Calculated properties

* missing In atom near the HfO$_2$/InAs(001) interface, In-terminated on the InAs side, 6.7 Å into the InAs from interface 2, the lower cation-terminated (001) face of InAs against HfO2, at a site bonded to 4 As: HSE06 (remark: one site in one model; shallow levels aren't counted; the defect moves or rebonds away from this site) stable charge with the Fermi level at the VBM of InAs 3 e, stable charge with the Fermi level at the CBM of InAs 1 e